DFT results

| crystal | symmetry | system | theory | remark | result |
|---|---|---|---|---|---|
| cubic ZrIr<sub>2</sub> (331) | Fd-3m, No. 227 | outermost layer half a plane of Ir, subsurface Zr | r2SCAN meta-GGA | - | surface energy 2.2 J/m² |
| CaMg5Se6 | C2/m | (10-1) surface, ending in Se over CaMg5Se4, from the bulk band edges | HSE06 hybrid DFT | - | EA 2.4 eV |
| tetragonal LaFe<sub>2</sub>Ge<sub>2</sub> (001) | I4/mmm, No. 139 | outermost layer Ge, subsurface 2 Fe | r2SCAN meta-GGA | - | work function Φ 4.6 eV |
| hexagonal Tb<sub>3</sub>WO<sub>6</sub>(BO<sub>3</sub>) | P6<sub>3</sub>, No. 173 | (11-20)-oriented surface, outermost layer Tb, subsurface TbO<sub>2</sub> | r2SCAN meta-GGA | - | surface energy 1.1 J/m² |
| open-framework Si (Si24) | - | point defect V<sub>Si</sub>, Wyck. 8f, x/a = 0, y/b = 0.03, z/c = 0.09 | r²SCAN with HSE06 band edges | In silicon so small a cell misses the pairing of the vacancy's bonds, so +1 comes out stable, which it isn't, and in r2SCAN the levels were 0.4 eV off | photoluminescence linewidth at 300 K for recombination of a valence-band hole with the defect in charge state -1 0.19 eV |
| trigonal AgMgAlF<sub>6</sub> (0001) | P-31c, No. 163 | outermost layer half a plane of Ag, subsurface 3 F, from the bulk band edges | HSE06 hybrid DFT | - | EA 1.6 eV |
| gamma-Zn<sub>3</sub>(PO<sub>4</sub>)<sub>2</sub> | - | neutral point defect V<sub>Zn</sub>, 4e site (0.04, 0.14, 0.62), under Zn-rich conditions | r2SCAN meta-GGA | - | defect formation energy without geometry optimisation 7.23 eV; ΔM<sub>net</sub> 2 μ_B |
| stannite Cu2HgGeS4 | I-42m | (001) surface, ending in half a plane of Cu over 2 S | r2SCAN meta-GGA | - | mean in-plane tensile surface stress -0.1 N/m |